First-principles data

DFT (PBEsol) gives CoInSn2 (space group P-6m2, #187) a calculated band-gap energy of 0.0 eV.
HSE06@PBE predicts that ordered Mg0.5Cd0.5S (space group P3m1, #156) (lattice parameters set to MgCdSe2 values) has a calculated band-gap energy of 2.4 eV.
HSE06 hybrid DFT predicts that La3ScO6 (space group Amm2, #38) has a calculated band-gap energy of 5.2 eV.
r2SCAN meta-GGA predicts that α-Ti (space group P6_3/mmc, #194) (shear strain of +1.8% between the [0001] and [1-100] directions) has a calculated band-gap energy of 0.0 eV. Experimentally, unstrained Ti (P63/mmc) has a band gap of 0 eV (a metal, no gap).
HSE06@PBE gives Al3B5N8 (space group Pmm2, #25) a calculated band-gap energy of 4.8 eV.
PBE0 predicts that CuSbPCl (space group P3m1, #156) ((0001) biaxial strain, ε = -2.25%) has a calculated band-gap energy of 1.5 eV.
HSE06@PBE gives In2GeSiO7 (space group Cm, #8) ((001) biaxial strain, ε = +2%) a calculated band-gap energy of 4.1 eV.
GW (G₀W₀@PBE) gives NaNbS2 (space group P6_3/mmc, #194) a calculated band-gap energy of 1.0 eV.
DFT (PBE) gives PtNi3Ge4 (space group Pm) (+2.25% biaxial strain in the (100) plane, other dimensions held) a calculated band-gap energy of 0.0 eV.
PBE+D3 predicts that Ga3AlAs3Sb (space group P3m1, #156) ((10-10) biaxial strain, ε = -2.4%) has a calculated band-gap energy of 0.0 eV.
WC predicts that Pt3Pd4NiSi8 (space group Pm, #6) (+3% [100] uniaxial strain, lateral dimensions fixed) has a calculated band-gap energy of 0.0 eV.
HSE06@PBE gives Cd3SeTe2 (space group P3m1, #156) (+2% [0001] uniaxial strain) a calculated band-gap energy of 0.8 eV.